Simulation summary

(100)-oriented Ni2MgSi2 surface (I4/mmm, #139), 9.5 Å film / MACE-MPA-0 (machine-learned potential) / surface formation energy 1.27 J/m^2
(101)-oriented ScY4La4 surface (I4/mmm, #139), 9.1 Å film / HSE06 (remark: doubtful: it includes the strain energy of another functional's geometry) / surface formation energy 1.01 J/m^2
YNiZn3 (P21/m), (001) surface, 13.0 Å film / PBEsol / surface formation energy 1.31 J/m^2
(110)-oriented Pt3RuY4 surface (P4/mmm, #123), 4.8 Å film / optPBE-vdW (remark: doubtful: it includes the strain energy of another functional's geometry) / surface formation energy 1.22 J/m^2
(11-20)-oriented ZnRh2Ba surface (R-3m, #166), 6.6 Å film / PET-OMat-S (machine-learned potential) / surface formation energy 0.92 J/m^2
(001)-oriented AgSr4 surface (I4/m, #87), 6.0 Å film / r2SCAN+D3(BJ) / surface formation energy 0.57 J/m^2
(11-20)-oriented SnCa2Te3 surface (P-3m1, #164), 8.9 Å film / PET-OMAD-S (machine-learned potential) / surface formation energy 0.48 J/m^2
(010)-oriented GaIrYLa surface (Amm2, #38), 8.3 Å film / HSE06 (remark: doubtful: it includes the strain energy of another functional's geometry) / surface formation energy 0.90 J/m^2
(100)-oriented AlCo2Zr2 surface (Immm, #71), 8.0 Å film / LDA (remark: doubtful: it includes the strain energy of another functional's geometry) / surface formation energy 2.20 J/m^2
PdNiP (P4/nmm), (100) surface, 3.6 Å film / MACE-MPA-0 (machine-learned potential) / surface formation energy 1.05 J/m^2
(100)-oriented Tc2P3 surface (C2/m, #12), 5.1 Å film / vdW-DF2 (remark: doubtful: it includes the strain energy of another functional's geometry) / surface formation energy 0.66 J/m^2
BaIr2PdGa4 (R-3m), (11-20) surface, 4.3 Å film / BEEF-vdW (remark: doubtful: it includes the strain energy of another functional's geometry) / surface formation energy 0.91 J/m^2
(100)-oriented InCu3Se4 surface (I-42m, #121), 5.6 Å film / PBEsol / surface formation energy 0.77 J/m^2
(100)-oriented InCuNi2 surface (I-4m2, #119), 3.7 Å film / r2SCAN / surface formation energy 1.45 J/m^2
(100)-oriented AuAsTe surface (C2/m, #12), 11.5 Å film / SCAN+rVV10 (remark: doubtful: it includes the strain energy of another functional's geometry) / surface formation energy 0.57 J/m^2
(110)-oriented Al5CoIr4 surface (P4/mmm, #123), 6.3 Å film / PBEsol / surface formation energy 2.29 J/m^2
(0001)-oriented hexagonal LaH3O3 surface (P6_3/m, #176), 9.5 Å film / r2SCAN / surface formation energy 0.69 J/m^2
(100)-oriented InPt3 surface (I4/mmm, #139), 8.1 Å film / r2SCAN+SOC / surface formation energy 1.60 J/m^2
(100)-oriented KHBr2 surface (I4/mcm, #140), 7.3 Å film / PBEsol / surface formation energy 0.09 J/m^2
(010)-oriented NiLa5Te2 surface (Pbam, #55), 12.5 Å film / LDA (remark: doubtful: it includes the strain energy of another functional's geometry) / surface formation energy 0.85 J/m^2
MgSc2Zn (Fm-3m), (110) surface, 9.7 Å film / r2SCAN / surface formation energy 1.19 J/m^2
(110)-oriented Sn3CdSe4 surface (P4/mmm, #123), 5.9 Å film / PET-MAD-S 1.6 (machine-learned potential) / surface formation energy 0.16 J/m^2
CuAl2Se4 (I-42m), (101) surface, 4.8 Å film / SOGGA / surface formation energy 0.43 J/m^2
(010)-oriented Tl3SeF surface (P2_1/m, #11), 4.2 Å film / BEEF-vdW (remark: doubtful: it includes the strain energy of another functional's geometry) / surface formation energy 0.07 J/m^2
(110)-oriented InPd2Er surface (Fm-3m, #225), 9.4 Å film / CHGNet 0.3.0 (machine-learned potential) / surface formation energy 0.58 J/m^2
(010)-oriented Sn3Pd2Ca3 surface (C2/m, #12), 4.6 Å film / AM05 (remark: doubtful: it includes the strain energy of another functional's geometry) / surface formation energy 1.08 J/m^2
(10-10)-oriented InAg2ScO4 surface (P-3m1, #164), 11.2 Å film / SevenNet-0 (machine-learned potential) / surface formation energy 0.61 J/m^2
Cu11Al (P-62m), (10-10) surface, 7.6 Å film / r2SCAN / surface formation energy 1.85 J/m^2
(100)-oriented Au5MgSr surface (I-4m2, #119), 10.7 Å film / PBEsol / surface formation energy 1.07 J/m^2
(101)-oriented Fe8Si surface (I4/mmm, #139), 9.3 Å film / HSE06 (remark: doubtful: it includes the strain energy of another functional's geometry) / surface formation energy -0.13 J/m^2
(100)-oriented CdTe surface (Pnma, #62), 14.1 Å film / PBEsol / surface formation energy 0.12 J/m^2
HgAsP (R3m), (11-20) surface, 5.2 Å film / r2SCAN / surface formation energy 0.31 J/m^2